Computed values

## Hg₂CdTe₃ (No. 9)
r2SCAN+rVV10 results
mass density: 7.15 g/cm³
energy above the convex hull of competing phases: 4 meV/atom
atomization energy per atom: 2.00 eV atom⁻¹

## ZnIn₂Se₄ (No. 164)
r2SCAN+rVV10 results
r2SCAN-BTE phonon thermal conductivity at 300 K, maximised over all directions: 4.90 W m⁻¹ K⁻¹